Calculated properties

With RPBE, we obtain for monoclinic Sc2Hf5Zr3C5N5(010) (space group P2/c) (slab: large) an adsorption energy of H by RPBE of 0.54 eV.
Calculations on monoclinic HfZr3Sn4O12 (space group Pc) with r2SCAN meta-GGA yield a formation energy of -2.78 eV/atom.
Calculations on the (100) surface of Zr3WRe5 (space group Cmcm) with r2SCAN meta-GGA yield a work function of 4.39 eV.
With r2SCAN meta-GGA, we obtain for LiZn2AlTe4 (space group I-42m) a volume of 29.2 Å³/atom.
Calculations on hexagonal CsDyO2 (space group P63/mmc) with HSE06 hybrid DFT (remark: 4f levels left out) yield a calculated least direct gap of 4.43 eV and a calculated band gap with spin-orbit coupling of 4.16 eV.
With r²SCAN+rVV10, we obtain for monoclinic In5Bi2 (space group C2/m) a volume of 28.2 Å³/atom.
With r2SCAN meta-GGA, we obtain for monoclinic La6Nd4Ir23 (space group C2/m) a volume of 18.8 Å³/atom.
Calculations on orthorhombic CaYAlO4 (space group Pnma) with HSE06 hybrid DFT yield a calculated band gap of 5.63 eV.
With r2SCAN meta-GGA, we obtain for an Ag_i center in monoclinic LuMo(PO4)3 (space group P21/c) a binding energy of one added Ag atom of -0.32 eV, a volume that one added Ag atom takes up of 9.5 Å³ and a change of the cell's net moment with one Ag atom added of 1 μB.
With r2SCAN meta-GGA, we obtain for hexagonal KSr2PCl2 (space group P63/mmc) a bulk modulus of 28 GPa.
With r2SCAN meta-GGA, we obtain for cubic MgTi3N(100) (space group Pm-3m) (remark: on the MgTi side of (100), with the saddle 0.40 eV below the gas) a barrier to splitting gaseous H2O in r2SCAN of 0.00 eV.
With r2SCAN meta-GGA, we obtain for hexagonal CaAu3Cd2(10-13) (space group P63/mmc) a surface energy of 0.79 J/m2.
With HSE06 hybrid DFT, we obtain for trigonal HfS2 (space group P-3m1) a calculated least direct gap of 2.87 eV.
With r2SCAN meta-GGA, we obtain for tetragonal Mn3Rh2Ir2 (space group I4/mmm) a net magnetic moment of 0.00 μB/atom.
With r²SCAN+rVV10, we obtain for triclinic Hg3Cd8MoAsTe8Se3(-111) (space group P1) a surface energy of 0.33 J/m2.
Calculations on tetragonal La4O4TeSe (space group P4/mmm) with r2SCAN meta-GGA yield a formation energy of -3.34 eV/atom.